Q: What does r²SCAN+rVV10 give for Mg4MnN4F (I-4, #82)?
A: The volume is 12 Å³ per atom.

Task: estimate the DFT (r2SCAN) result for LaLuS3 (Pnma, #62).
Answer: energy of formation -2.4 eV per atom